Calculated properties

r2SCAN predicts that the (11-20) surface of TiTa2Ru4Al (R-3m) (6.5 Å film) has a nearest-neighbor distance averaged over all atoms of 2.606 Å, a slab thickness between the outermost nuclei of 4.555 Å and a shortest interatomic distance d_min of 2.566 Å.
PBEsol predicts that a (11-20) slab of Co3Al4 (R3m, #160) (6.8-Å-thick slab) has a nearest-neighbor distance averaged over all atoms of 2.418 Å, a slab thickness between the outermost nuclei of 5.868 Å and a shortest interatomic distance d_min of 2.294 Å.